Computed values

compound & symmetry & method & average nearest-neighbor distance around La (CN = 4) [angstrom] \\
\hline
orthorhombic LaYRe4Si2C2 & Amm2 & PBE & 2.803 \\